DFT results

At the r2SCAN+rVV10 level, the reaction B2H6(g) → BH3* + BH3(g) (dissociative adsorption) at two neighbouring top atoms (bare Si and bare Si) on otherwise H-passivated Si(111) surface (cell cross-section 1.15 nm² parallel to the surface) shows a zero-point vibrational energy (ZPVE) correction to the adsorption energy of the reactant before it reacts of 0.00 eV and a zero-point correction to ΔE$_{rxn}$, from the separated reactants to the separated products of -0.23 eV.
At the r2SCAN-D4//ωB97X-D3(BJ) level, the polar dissociation of an isolated SiCl$_2$(NCO) molecule to SiCl$_2$⁺ and NCO⁻ by electron impact (remark: not checked against measurements) shows a 0 K thermochemical limit for the reaction of 9.34 eV.
At the ωB97M-V//ωB97X-D3(BJ) level, the gas-phase dissociative ionization e⁻ + AlMeI → AlMe + I⁺ + 2 e⁻ (remark: not checked against measurements) shows a 0 K thermochemical limit for the reaction of 12.30 eV.
According to LC-ωPBE-D3(BJ)/SMD//B3LYP-D4, the aqueous cleavage of the Si-O bond of Si(C2H5)(OH)2-OSiH3 (a cluster model of a low-k film or a silane's monolayer) by HF2⁻ (associative attack at 1 molar etchant, with 3 more water molecules included explicitly) (remark: this method missed its lab check; the change with temperature is unreliable; a lower path may exist) has a log10 of the pseudo-first-order Eyring rate constant per bond in s⁻¹ at 80 °C and 1 mol/L etchant of 0.7.
According to r2SCAN+rVV10, the reaction RuCp2 → Ru(C5H5)* + C5H5* (RuCp2 = bis(cyclopentadienyl)ruthenium) on clean TiN(100) (cell footprint 1.16 nm²) (remark: not checked against measurements) has an E(adsorbed products) − E(separated reactants) of -1.73 eV.
At the a collision-limit estimate on r2SCAN-D4//PBE0-D3(BJ) level, the gas-phase reaction Hf(NEt2)4 → Hf(NEt2)3 + NEt2 (remark: not checked against measurements) shows a log10 of an upper bound on the high-pressure rate constant in s⁻¹ at 200 °C of -18.9, a log10 of an upper bound on the high-pressure rate constant in s⁻¹ at 300 °C of -12.0 and a log10 of an upper bound on the high-pressure rate constant in s⁻¹ at 400 °C of -7.1.
At the r2SCAN+rVV10 level, a substrate-free HfO$_2$ film 2 cation layers thick, cut parallel to the (101) plane of the tetragonal P42/nmc crystal (indexed with a = 3.6 Å, b = 3.6 Å, c = 5.2 Å, slab cell relaxed in plane, per-area values normalized to the as-cut area, no adsorbates) (remark: not checked against measurements; the film left that phase as it relaxed, and what it became depends on the search) shows a lower principal in-plane strain from the bulk's lattice (positive if tensile) of -6.68 %, a higher principal in-plane strain from the bulk's lattice (positive if tensile) of -5.30 % and an energy gained by relaxing the in-plane lattice of 281.7 meV per cation.
At the PBEsol + defect scattering theory level, Br on Ir's site in Ir in Fm-3m shows a dilute-limit defect resistivity per at.% of 5.24 μΩ cm per at.%.
At the optB88-vdW//rev-vdW-DF2 level, SiH$_3$F on (131)-oriented C54 TiSi$_2$ with a mixed Si/Ti terminating layer (crystal axes chosen so that a < b < c) (remark: the same calculation in rev-vdW-DF2 missed its lab check) shows a ΔE$_{ads}$ (negative for stable adsorption) of -1.22 eV and a formation energy referenced to gas-phase HF, SiH$_4$ and H$_2$ of -2.38 eV.
According to LAK on r2SCAN geometries, an O atom (bonded to 1 Ga and 3 Zn; 2.88 Å from the defect) at interstitial H (charge -1; as H on metal; nearest metals Zn at 1.7 Å, Zn at 1.8 Å, Zn at 3.5 Å, Ga at 3.6 Å and In at 3.7 Å) in amorphous InGaZnO4 of low density (5.24 g/cm³) (remark: such values missed their lab check; a learned potential made the glass; usually not the lowest form at this charge; includes a lasting rearrangement of the glass) has a NQCC C_Q for ¹⁷O of 3.15 MHz.
At the r2SCAN+rVV10 level, the band of the rock of CH3 bonded to C (mixed with the C-C stretch of CH3 bonded to C; the lower in wavenumber of 2 such; one mode per cell) at the reacting site after the step EtSH → SEt* + H* (EtSH dissociates at a bond to H) on bare Ru(0001) surface (cell covering 1.0 square nanometres) (remark: such values missed their lab check in r2SCAN+rVV10; the product may have lower forms) shows a wave number (harmonic) of 965 cm-1 and a harmonic frequency of the deuterated isotopologue (D replacing H) of 743 cm-1.
According to RPBE//rev-vdW-DF2, Ta(CH$_3$O)(NH$_3$)* → Ta(CH$_3$OH)(NH$_2$)* on the N-terminated ε-TaN(10-11) surface has an activation energy (E$_a$) relative to the adsorbed reactant state of 1.24 eV.
According to B2GP-PLYP-D3(BJ)//ωB97X-D3(BJ), the gas-phase ion-pair dissociation e⁻ + InF$_2$(NH$_2$) → InF(NH$_2$)⁺ + F⁻ + e⁻ (remark: not checked against measurements) has a 0 K thermochemical limit for the reaction of 8.99 eV.
According to transition-state theory on r2SCAN+rVV10, the reaction W(CO)6 → W(CO)5* + CO at a full inhibitor layer of aniline (bound by aniline + OH* → C6H6N* + H2O; 4.5 per nm²) on amorphous Al$_2$O$_3$ with 7.2 OH/nm² (in-plane cell area 1.11 nm², pressure of the gas 10 Pa) (remark: not checked against measurements; from a constrained structure, not a true saddle; one patch of a glass that a learned potential made; the final products' energy is unknown; the slab has a lower form; with estimated vibrations) has a lg(r$_{net}$ / s⁻¹) per site, competing pathways excluded, T = 150 °C of -83.4, a lg(r$_{net}$ / s⁻¹) per site, competing pathways excluded, T = 250 °C of -67.6 and a lg(r$_{net}$ / s⁻¹) per site, competing pathways excluded, T = 350 °C of -56.8.
At the HSE06 hybrid DFT level, polar orthorhombic HfO$_2$ (space group 29) with a cation-site Ce fraction of 3.12% (zero stress, one Hf$_{31}$CeO$_{64}$ special quasirandom structure (SQS)) (remark: not checked against measurements) shows a theoretical energy band gap (counting any defect levels) of 4.2 eV.
At the r2SCAN+rVV10 level, acetone adsorbed on diamond(100)-(2×1), with one H on each dimer atom (coverage 0.99 × 10¹⁴ cm⁻², molecular state) (remark: not checked against measurements) shows a binding energy to the surface (negative if bound) of -0.34 eV.